Computed values

[r2SCAN+rVV10] amorphous Si3N4 with 4.3×10¹⁴ cm⁻² NH2 and 4.3×10¹⁴ cm⁻² NH, reaction WF6 → WF5* + F* at a full inhibitor layer of acetic acid (bound by AcOH + NH2* → C2H3O2* + NH3; 4.3 per nm²), surface cell area 1.16 nm² (remark: one patch of a glass that a learned potential made; the slab has a lower form): reacting W-N distance at the transition state = 2.87 Å, reacting F-Si distance at the transition state = 3.21 Å, reacting W-F distance at the transition state = 1.86 Å, reacting N-Si distance at the transition state = 1.78 Å